SeS2 [No. 166] by PET-OMat-S (machine-learned potential) (remark: doubtful: it includes the strain energy of another functional's geometry) -> heat of formation 0.32 eV atom⁻¹
Cu5Zn2Al [No. 139] by MACE-MPA-0 (machine-learned potential) -> heat of formation -0.14 eV atom⁻¹
Na2HF [No. 123] by r2SCAN meta-GGA -> heat of formation -1.63 eV atom⁻¹
Ge2BiO3 [C2/m] by rev-vdW-DF2 -> heat of formation -1.15 eV atom⁻¹
Ta2Au2C [No. 166] by RPA@r²SCAN -> heat of formation -0.39 eV atom⁻¹
Rh5Co [P-3m1] by HSE06 hybrid DFT (remark: doubtful) -> heat of formation -0.04 eV atom⁻¹
CaSbAsO6 [No. 149] by HSE06 hybrid DFT -> heat of formation -1.90 eV atom⁻¹
Hf3Si [No. 63] by DFT (PBEsol) -> heat of formation -0.33 eV atom⁻¹
ScCr4C4 [No. 87] by r2SCAN meta-GGA -> heat of formation -0.15 eV atom⁻¹
Ti3Se5Te [No. 146] by vdW-DF-cx (remark: doubtful: it includes the strain energy of another functional's geometry) -> heat of formation -1.12 eV atom⁻¹
TaAl2 [No. 181] by PET-MAD-S 1.6 (machine-learned potential) -> heat of formation -0.12 eV atom⁻¹
Ag6Si [No. 166] by DFT-LDA -> heat of formation 0.09 eV atom⁻¹